DFT results

| Crystal | Case | Method | CQ(⁶⁹Ga) [MHz] | Voronoi spin population of the atom [electrons] |
|---|---|---|---|---|
| wurtzite GaN | pair made of gallium-site lithium and nitrogen-site oxygen, charge +1, spin 1, about C1 symmetry, nucleus: Ga with 4 N at 1.93 to 1.95 Å, 1.95 Å from the atom with the most spin, the 2nd highest in isotropic coupling's size of 3 such | DD-PBE0 on HSE06 geometries | 13.5 | -0.004 |